Calculated properties

Ni1 S1 (P4$_{2}$/mmc, tetragonal) (constrained to the PtS lattice) was studied in DFT (PBEsol), where its bulk modulus equals 45 GPa. In experiments on unstrained Ni1 S1 (NiAs type, P63/mmc), the bulk modulus is 156 GPa (diamond-anvil powder XRD).